First-principles data

r2SCAN+rVV10 run on clean Rh(111), surface Rh atom (bonded to 9 Rh, and to 2 C of the adsorbate; 0.2 Å above the adsorbate-free surface's top heavy atom) beside intact adsorbed RuCp2, θ = 1.01 nm⁻² (remark: partly dissociated, with a bond stretched by over 18%; at best metastable, as a reacted form is lower) finished: shortest bond length Rh-Rh = 2.67 Å, longest bond length Rh-Rh = 2.81 Å, shortest bond length Rh-C (to the adsorbate) = 2.15 Å, longest bond length Rh-C (to the adsorbate) = 2.23 Å